With r2SCAN, we obtain for the 193Ir Mössbauer parameters of orthorhombic Gd2Ir2Cu (Immm, no. 71) an Ir Mössbauer ΔE_Q of -5.90 mm/s, an iridium electric field gradient (V_zz) of -34.3 ×10²¹ V/m² and an asymmetry parameter of the electric field gradient at Ir of 0.85. Calculations on p-type carriers in tetragonal ZnGeAs2 (P-4m2, no. 115) with HSE06 + SOC yield a thermoelectric power at 300 K and a carrier density of 1e+18 cm⁻³ of 138 μV/K, a thermoelectric power at 300 K and a carrier density of 1e+19 cm⁻³ of 198 μV/K, a thermoelectric power at 300 K and a carrier density of 1e+20 cm⁻³ of 93 μV/K and a thermoelectric power at 300 K and a carrier density of 1e+21 cm⁻³ of 35 μV/K. Calculations on rhombohedral Ba2NiPd (R3m, no. 160) with r2SCAN + SOC yield a magnetic anisotropy energy density of 0.072 MJ/m³ and a magnetic anisotropy ΔE of 0.063 meV per magnetic atom. With r2SCAN+rVV10 with HSE06 band edges, we obtain for Sn on Bi's site in Bi2S6O21 (P-1) (site 2i at 0.09 0.09 0.27, in the growth that favours it most) a defect formation energy at the valence band maximum (q = +1) of -1.03 eV. With r2SCAN with HSE06 band edges, we obtain for a native fluorine interstitial in cubic YInF6 (Fm-3m, no. 225) (at the allowed chemical potentials that minimize its formation energy) a formation energy (E_F = E_g/2) of 0.14 eV. Calculations on orthorhombic CaB5O7F3 (Cmc21, no. 36) (T = 300 K) with r2SCAN yield a 100 × τ_4ph⁻¹/τ_total⁻¹ for heat-carrying modes of 5 and an off-diagonal contribution to lattice thermal conductivity in percent of 16. Calculations on cubic V6FeNi (Pm-3, no. 200) with r2SCAN (remark: With all its spins parallel, the crystal lies 8.9 meV per spin above this order in r2SCAN, which is far more than in the model. So its spins don't follow the model, and none of these values can be relied on) yield a mean spins by Hirshfeld partitioning (Fe) of 1.43 μB. Calculations on monoclinic AgSb2O6 (C2/m, no. 12) with r2SCAN shifted to the HSE06 gap yield a coefficient of direct absorption for 589 nm light of 19 per μm. Calculations on p-type carriers in triclinic NaC3H2O3N3·H2O (P-1, no. 2) with HSE06 + SOC (remark: The holes are so heavy that they may hop rather than move in bands, which the calculation assumes) yield a maximum power factor divided by relaxation time at 300 K of 3.8 ×10¹⁰ W/(m K² s), a maximum power factor divided by relaxation time at 600 K of 3.4 ×10¹⁰ W/(m K² s) and a maximum power factor divided by relaxation time at 900 K of 2.9 ×10¹⁰ W/(m K² s). Calculations on hexagonal Nb2Mn3Ru (P63/mmc, no. 194) with r2SCAN + SOC yield a magnetic anisotropy energy density of 0.12 MJ/m³ and a magnetic anisotropy ΔE of 0.022 meV per magnetic atom. With r2SCAN, we obtain for hexagonal Hf4AuInC2 (P-6m2, no. 187) a gold electric field gradient (V_zz) of -42.7 ×10²¹ V/m², an asymmetry parameter of the electric field gradient at Au of 0.00, a magnitude of e²qQ/h at the Au site of 565 MHz and a highest nuclear quadrupole resonance frequency of gold of 282 MHz. With r2SCAN + SOC, we obtain for p-type carriers in trigonal GeAs4Te7 (P-3m1, no. 164) (remark: The undoped crystal's own electrons and holes change the coefficient by 10 μV/K or more up to 10¹⁸ per cm³ at 300 K, up to 10¹⁹ at 600 K and up to 10²⁰ at 900 K, and the second set's often at heavier doping and lower temperature too. Those values, of which some even have their sign reversed, hang on the gap, and on giving electrons and holes the same relaxation time. r2SCAN usually makes a gap too narrow) a maximum power factor divided by relaxation time at 300 K of 16 ×10¹⁰ W/(m K² s), a maximum power factor divided by relaxation time at 600 K of 29 ×10¹⁰ W/(m K² s) and a maximum power factor divided by relaxation time at 900 K of 33 ×10¹⁰ W/(m K² s). Calculations on tetragonal Ti4MnFe3 (P4/mmm, no. 123) with r2SCAN yield a mean spins by Hirshfeld partitioning (Mn) of 1.22 μB. Calculations on monoclinic CsHg(CO3)2 (C2/c, no. 15) with r2SCAN yield a net spin moment of 0.00 μ_B/atom. With r2SCAN, we obtain for the interface between Ni2In and AlGaAs2(110) an interface energy per unit area of 0.72 J m⁻². With G0W0 and the Wannier-Mott model, for the lowest exciton, which may be dark or indirect, we obtain for tetragonal BaCuSeF (P4/nmm, no. 129) (at the r2SCAN geometry) (remark: with the binding by the Wannier–Mott model) a theoretical E_g^opt of 2.75 eV. Measurements on BaCuSeF (P4/nmm) find a band gap of 3.0 eV (P4/nmm, 298 K, bulk, undoped).